DFT results

a-InSnO_x (In:Sn = 5:1); r²SCAN (remark: a learned potential made the glass; not checked against measurements; sensitive to soft modes); ionic part of the static dielectric constant 12.9
interstitial oxygen in amorphous indium gallium zinc oxide (In:Ga:Zn = 3:1:1), site giving a peroxo group in the 0 state, bound through one O to two In at 2.19 and 2.25 Å and through the other to Zn at 2.05 Å and In at 2.23 Å; DD-PBE0 (remark: a learned potential made the glass; not checked against measurements, and a related check on crystals missed; a single hole may be bound too weakly; one site in one model); (0/−) charge transition level below the CBM 0.55 eV; (0/−) charge transition level above the VBM 2.42 eV
Tl substituting for Au at the Σ7 (321)[-111] symmetric tilt grain boundary in fcc Au, one Tl atom per 0.32 nm² of boundary, pulled along its normal at 0 K with the lateral lattice held, 44-site bicrystal 5.1 Å across at its narrowest with boundaries 12 Å apart, strain counted from the clean bicrystal's length; r²SCAN; distance between the Au-Au neighbours that the load stretches most (at 0% strain) 2.88 Å; largest void radius r_void to the nearest atomic center at ε = 0% 2.3 Å
InGaZnO4 with an amorphous structure, O atom (bonded to 1 In, 1 Ga and 1 Zn at 1.83 to 2.16 Å), melt-quench model no. 2, without defects; r2SCAN with semicore states (remark: such values missed their lab check; a learned potential made the glass); NQCC C_Q for ¹⁷O 4.82 MHz